DFT results

Q: What does LDA give for Al<sub>3</sub>SbAs<sub>2</sub> in P-3m1 (P-3m1 ordered phase, 17% dissimilar pairs) (remark: doubtful: it includes the strain energy of another functional's geometry)?
A: The energy relative to the P-3m1 ordering with 33% unlike pairs is 6.743 meV atom⁻¹.

Q: What does r2SCAN give for BaSn<sub>2</sub>Te<sub>3</sub> in P-3m1 (P3m1 ordered phase, 17% dissimilar pairs)?
A: The energy relative to the P-3m1 ordering with 33% unlike pairs is -12.64 meV atom⁻¹.

Task: estimate the MS-PBEl result for In<sub>3</sub>AsSb<sub>2</sub> in P-3m1 (P3m1 ordered phase, 17% dissimilar pairs) (remark: doubtful: it includes the strain energy of another functional's geometry).
Answer: energy relative to the P-3m1 ordering with 33% unlike pairs 0.174 meV atom⁻¹

Q: What does B1WC give for Pb<sub>3</sub>S<sub>2</sub>Te in P-3m1 (P-3m1 ordered phase, 17% dissimilar pairs) (remark: doubtful: it includes the strain energy of another functional's geometry)?
A: The energy relative to the P-3m1 ordering with 33% unlike pairs is -0.310 meV atom⁻¹.

Q: What does HSEsol give for SrY<sub>2</sub>S<sub>3</sub> in P-3m1 (P3m1 ordered phase, 33% dissimilar pairs) (remark: doubtful: it includes the strain energy of another functional's geometry)?
A: The energy relative to the P-3m1 ordering with 33% unlike pairs is 4.052 meV atom⁻¹.